Simulation summary

r2SCAN meta-GGA run on monoclinic hafnium dioxide [No. 14], Ti_Hf–H_i pair, total spin moment of 0 μB in the -1 charge state and 1 μB in the -2 charge state, with a metastable structure in the -2 charge state (remark: one charge is never the lowest (negative U); the pair isn't bound at some charges; such energies were too low in their lab check) finished: vertical absorption energy for exciting an electron from the defect at charge -2 to the conduction band = 1.71 eV
LAK on r2SCAN geometries run on a-InGaZnO (In:Ga:Zn = 3:1:1), In atom (bonded to 5 O; 3.70 Å from the defect) at interstitial H (charge -1; as a hydroxyl; nearest metals Ga at 2.5 Å, In at 2.6 Å, In at 2.7 Å, Zn at 2.8 Å and In at 2.8 Å) (remark: such values missed their lab check, which had only other elements; a learned potential made the glass; it may ionize in a larger cell; metals trap two of the electrons, and in HSE06 such forms are almost never as stable as charge +1) finished: QCC C_Q for In-115 = 216 MHz
HISS run on near-interface oxygen vacancy in the a-Al2O3/ZnO(11-20) stack, 2.3 Å from interface 1 on the ZnO side, site with 4 Zn neighbors (remark: one site in one model; the same calculation in HSE06 missed its lab check) finished: +2/0 CTL relative to the ZnO VBM = 2.85 eV
detailed balance with unit sticking on optB88-vdW//rev-vdW-DF2 run on cyclo[C(CH2CH3)CH2CH2CH2CH](ads) on Ni2Al3(10-11), Al-terminated (remark: the same calculation in rev-vdW-DF2 missed its lab check on binding energies) finished: log10 of the desorption rate constant in s⁻¹ at 200 °C = 0.5, log10 of the desorption rate constant in s⁻¹ at 300 °C = 3.5, log10 of the desorption rate constant in s⁻¹ at 400 °C = 5.6
r2SCAN meta-GGA run on Pt-for-W substitution in amorphous W39Si23N38, averaged over sites (remark: not checked against measurements; a learned potential made the glass; sites were chosen for an easy hop of the host's atom) finished: jump barrier into an adjacent tungsten vacancy = 1.34 eV
rev-vdW-DF2 run on bare (0001)-oriented titanium surface, ordered monolayer of the thiol C12H26S (R-SH → RS* + ½ H2, R = dodecyl), molecular coverage 3.85 nm⁻², 2 per periodic cell (remark: this kind of calculation missed its lab check; r2SCAN+rVV10's magnetism here may be an artefact; without spin, though the layer may be magnetic) finished: d_SAM (top uncoated-surface atom to top adsorbate atom, excl. H) = 11.9 Å
r2SCAN ΔSCF on r2SCAN+rVV10 geometries run on hydroxylated hexagonal (wurtzite) ZnO(10-10) with terminal OH at 3.0, bridging OH at 3.0 and H2O at 3.0 per nm², C atom (in C4H10AlO; bonded to H, O and 2 C) of the adsorbed product of the step O-H* + AlMe2(OiPr) → O-AlMe(OiPr)* + CH4, coverage = 0.75/nm2 (remark: its lab check passed, but had no case like this; the product may have lower forms) finished: EB(C 1s) (adsorbate-free surface E_vac = 0, calibrated to one experimental line) = 290.94 eV
DD-r2SCAN run on 4H-SiC [P63mc], B on C's site next to a vacancy of C, on the quasi-cubic site of C and the quasi-cubic site of C, net spin 1 μB at charge 0 and 0 μB at charge -1 finished: (0/-1) thermodynamic transition level above the valence band edge = 2.22 eV, (0/-1) thermodynamic transition level below the conduction band edge = 1.28 eV
r2SCAN meta-GGA run on FeAl [Pm-3m], in tension along [111], other stresses relaxed (remark: a lower, probably false magnetic state was set aside; run without spin, though a magnetic state lies lower at the highest stress) finished: d(Fe–Al) of the most stretched bond at tensile strain ε = 0% = 2.459 Å, d(Fe–Al) of the most stretched bond at tensile strain ε = 1% = 2.484 Å, d(Fe–Al) of the most stretched bond at tensile strain ε = 2.5% = 2.521 Å, d(Fe–Al) of the most stretched bond at tensile strain ε = 5% = 2.582 Å, d(Fe–Al) of the most stretched bond at tensile strain ε = 7.5% = 2.644 Å, d(Fe–Al) of the most stretched bond at tensile strain ε = 10% = 2.705 Å
PBEsol on HSE06 geometries run on α-aluminium oxide, Ga_Al–Hf_Al pair, charge 0, spin 1/2, about C3 symmetry, nucleus: Hf with 6 O at 2.04 to 2.09 Å, part of the defect, 2.67 Å from the atom with the most spin (remark: this charge is never the stable one) finished: site spin magnetisation (Voronoi-cell integration) = 0.195 electrons
r2SCAN-D4//ωB97X-D3(BJ) run on gas-phase proton-transfer reaction Zr(NH2)2F2 + NH3 → Zr(NH2)3F + HF (remark: the same calculation in ωB97M-V missed its lab check on transition metals' reaction enthalpies) finished: reaction enthalpy ΔHr (298 K) = 121.1 kJ mol⁻¹
HSE06 on r2SCAN geometries run on a-InZnO (In:Zn = 2:1), In atom (bonded to 6 O; 3.78 Å from the defect) at interstitial H (charge -1; as a hydroxyl; nearest metals Zn at 2.4 Å, Zn at 2.5 Å, In at 2.7 Å, In at 2.8 Å and In at 3.0 Å) (remark: such values missed their lab check, which had only other elements; a learned potential made the glass; metals trap two of the electrons, and in HSE06 such forms are almost never as stable as charge +1; includes a lasting rearrangement of the glass) finished: QCC C_Q for In-115 = -269 MHz